Task: estimate the ωB97M-V/SMD//B3LYP-D4 result for the third transition state in the aqueous cleavage of the Si-O bond of Si(OH)3-OSi(OH)3 (a cluster model of SiO2) by water (helped by acetic acid) (3 further explicit waters, etchant at 1 mol/L, associative path; at this point: Si-O breaks).
Answer: Wiberg index of the scissile Si–O bond to the leaving group 0.21, IAO net charge q(Si) of the central atom 1.91 e and leaving O atom charge (IAO) -0.86 e

Task: estimate the ωB97M-V/SMD//B3LYP-D4 result for the second transition state in the aqueous cleavage of the Si-O bond of Si(OH)3-OSi(OH)F2 (a cluster model of SiO2) by acid hydrolysis with H3O⁺ (3 further explicit waters, etchant at 1 mol/L, associative path; at this point: H transfer).
Answer: Wiberg index of the scissile Si–O bond to the leaving group 0.41, IAO net charge q(Si) of the central atom 1.89 e and leaving O atom charge (IAO) -0.92 e

Q: What does ωB97M-V/SMD//B3LYP-D4 give for the first intermediate in the aqueous cleavage of the Si-O bond of Si(CH3)(OH)2-OSiH3 (a cluster model of a low-k organosilicate) by two HF (3 further explicit waters, etchant at 1 mol/L, its parts already together, associative path; at this point: adduct)?
A: The Wiberg index of the scissile Si–O bond to the leaving group is 0.45, the IAO net charge q(Si) of the central atom is 1.82 e, the leaving O atom charge (IAO) is -0.96 e and the WBI of the newly formed Si–F bond is 0.48.

Q: What does ωB97M-V/SMD//B3LYP-D4 give for the first intermediate in the aqueous cleavage of the Si-O bond of Si(OH)2F-OH by HF2⁻ (3 further explicit waters, etchant at 1 mol/L, associative path; at this point: adduct)?
A: The Wiberg index of the scissile Si–O bond to the leaving group is 0.67, the IAO net charge q(Si) of the central atom is 1.95 e and the leaving O atom charge (IAO) is -0.89 e.

Q: What does ωB97M-V/SMD//B3LYP-D4 give for the second intermediate in the aqueous cleavage of the Si-O bond of Si(OH)3-OTi(OH)3 (a cluster model of a silicate of Ti) by water (helped by H3PO4) (3 further explicit waters, etchant at 1 mol/L, associative path; at this point: adduct)?
A: The Wiberg index of the scissile Si–O bond to the leaving group is 0.47, the IAO net charge q(Si) of the central atom is 1.88 e and the leaving O atom charge (IAO) is -0.81 e.

Q: What does ωB97M-V/SMD//B3LYP-D4 give for the third intermediate in the aqueous cleavage of the Si-O bond of Si(OH)2F-OSiH3 (a cluster model of SiO2) by water (helped by H2SO4) (3 further explicit waters, etchant at 1 mol/L, its parts already together, associative path; at this point: adduct)?
A: The Wiberg index of the scissile Si–O bond to the leaving group is 0.37, the IAO net charge q(Si) of the central atom is 1.94 e and the leaving O atom charge (IAO) is -0.86 e.

Q: What does ωB97M-V/SMD//B3LYP-D4 give for the third transition state in the aqueous cleavage of the Si-O bond of SiF3-OAs(OH)2 (a cluster model of arsenic-doped oxide) by OH⁻ (3 further explicit waters, etchant at 1 mol/L, associative path; at this point: 3 H transfers)?
A: The Wiberg index of the scissile Si–O bond to the leaving group is 0.50, the IAO net charge q(Si) of the central atom is 1.90 e and the leaving O atom charge (IAO) is -0.91 e.

Task: estimate the ωB97M-V/SMD//B3LYP-D4 result for the fourth transition state in the aqueous cleavage of the Si-O bond of SiF-O at a corner of the cage Si4O6, whose other corners bear H (a cluster model of SiO2) by acid hydrolysis with H3O⁺ (3 further explicit waters, etchant at 1 mol/L, associative path; at this point: Si-O breaks).
Answer: Wiberg index of the scissile Si–O bond to the leaving group 0.15, IAO net charge q(Si) of the central atom 1.92 e and leaving O atom charge (IAO) -0.87 e

Q: What does ωB97M-V/SMD//B3LYP-D4 give for the second transition state in the aqueous cleavage of the Si-O bond of Si(CH3)3-OSiH3 (a cluster model of a low-k organosilicate) by HF2⁻ (3 further explicit waters, etchant at 1 mol/L, associative path; at this point: Si-O breaks and H transfer)?
A: The Wiberg index of the scissile Si–O bond to the leaving group is 0.23, the IAO net charge q(Si) of the central atom is 1.55 e and the leaving O atom charge (IAO) is -0.97 e.

Task: estimate the ωB97M-V/SMD//B3LYP-D4 result for the third transition state for Si–O bond cleavage in Si(OSiH$_{3}$)F$_{2}$-OSiH$_{3}$ (SiO$_{2}$ cluster model) by HCl in water (3 further explicit waters, etchant at 1 mol/L, its parts already together, associative path; at this point: Si-O breaks).
Answer: Wiberg index of the scissile Si–O bond to the leaving group 0.10, IAO net charge q(Si) of the central atom 1.83 e and leaving O atom charge (IAO) -0.88 e

Q: What does ωB97M-V/SMD//B3LYP-D4 give for the third intermediate in the aqueous cleavage of the Si-O bond of Si(OSi(OH)3)(OH)2-OSi(OH)3 (a cluster model of SiO2) by HF with H3O⁺ (3 further explicit waters, etchant at 1 mol/L, its parts already together, associative path; at this point: adduct)?
A: The Wiberg index of the scissile Si–O bond to the leaving group is 0.30, the IAO net charge q(Si) of the central atom is 1.95 e, the leaving O atom charge (IAO) is -0.85 e and the WBI of the newly formed Si–F bond is 0.55.

Task: estimate the ωB97M-V/SMD//B3LYP-D4 result for the third transition state in the aqueous cleavage of the Si-O bond of SiF3-OAs(OH)2 (a cluster model of arsenic-doped oxide) by water (3 further explicit waters, in pure water, associative path; at this point: H transfer).
Answer: Wiberg index of the scissile Si–O bond to the leaving group 0.60, IAO net charge q(Si) of the central atom 2.00 e and leaving O atom charge (IAO) -0.84 e

Q: What does ωB97M-V/SMD//B3LYP-D4 give for the fourth transition state in the aqueous cleavage of the Si-O bond of SiF3-OSi(CH3)3 (a cluster model of a silylated oxide or low-k film) by F⁻ (3 further explicit waters, etchant at 1 mol/L, associative path; at this point: Si-O breaks)?
A: The Wiberg index of the scissile Si–O bond to the leaving group is 0.06, the IAO net charge q(Si) of the central atom is 2.03 e and the leaving O atom charge (IAO) is -0.90 e.

Task: estimate the ωB97M-V/SMD//B3LYP-D4 result for the second transition state in the aqueous cleavage of the Si-O bond of SiF3-OGe(OH)3 (a cluster model of SiGe's oxide) by water (3 further explicit waters, in pure water, associative path; at this point: H transfer).
Answer: Wiberg index of the scissile Si–O bond to the leaving group 0.70, IAO net charge q(Si) of the central atom 2.02 e and leaving O atom charge (IAO) -0.98 e

Q: What does ωB97M-V/SMD//B3LYP-D4 give for the third transition state in the aqueous cleavage of the Si-O bond of Si(OH)F2-OH by HF (3 further explicit waters, etchant at 1 mol/L, associative path; at this point: Si-O breaks) (remark: the vibrations don't confirm a saddle)?
A: The Wiberg index of the scissile Si–O bond to the leaving group is 0.11, the IAO net charge q(Si) of the central atom is 2.09 e and the leaving O atom charge (IAO) is -0.74 e.

Task: estimate the ωB97M-V/SMD//B3LYP-D4 result for the third transition state in the aqueous cleavage of the Si-O bond of Si(OSiH3)2(OH)-OSiH3 (a cluster model of SiO2) by water (helped by H2SO4) (3 further explicit waters, etchant at 1 mol/L, its parts already together, associative path; at this point: Si-O breaks and H transfer).
Answer: Wiberg index of the scissile Si–O bond to the leaving group 0.35, IAO net charge q(Si) of the central atom 1.89 e and leaving O atom charge (IAO) -0.83 e